Calculated properties

F overlayer of adatoms on Al-terminated Ni$_{2}$Al$_{3}$(10$\bar{1}$1), 1.21 nm² surface supercell / rev-vdW-DF2 (remark: the surface itself rearranges) / work function at a coverage of 6.6 per nm² 4.69 eV / layer-averaged Bader charge of the adsorbates at a surface density of 6.6 nm⁻² -0.94 e / work function at a coverage of 8.3 per nm² 5.25 eV / layer-averaged Bader charge of the adsorbates at a surface density of 8.3 nm⁻² -0.93 e / work function at a coverage of 10.8 per nm² 5.14 eV / layer-averaged Bader charge of the adsorbates at a surface density of 10.8 nm⁻² -0.93 e
WC (P-6m2), free-standing 1.28 nm thick (0001) film, 9 atomic layers, both faces W-terminated, with 6.8 O atoms/nm² adsorbed in an ordered layer on the top face / RPBE on rescaled r2SCAN geometries (remark: this method missed its lab check on elements' work functions) / electron work function W, mean of the top and bottom sides 5.04 eV
S/Ag(111) with 10.4 S atoms nm⁻² adsorbed on the originally clean surface, surface unit cell of 0.86 nm² / r2SCAN+rVV10 (remark: a rebuilt layer, which a real surface needn't reach; this method missed its lab check on level shifts) / vacuum level relative to the Fermi level 5.24 eV / modification-induced work function change, ΔΦ 0.73 eV
an adlayer of atomic Al on Al/Cu-terminated η2-CuAl(001) (axes b < c < a), 1.23 nm² cell / rev-vdW-DF2 / work function at a coverage of 12.2 per nm² 4.27 eV / layer-averaged Bader charge of the adsorbates at a surface density of 12.2 nm⁻² 0.15 e / work function at a coverage of 14.6 per nm² 4.28 eV / layer-averaged Bader charge of the adsorbates at a surface density of 14.6 nm⁻² 0.14 e / work function at a coverage of 17.0 per nm² 4.21 eV / layer-averaged Bader charge of the adsorbates at a surface density of 17.0 nm⁻² 0.12 e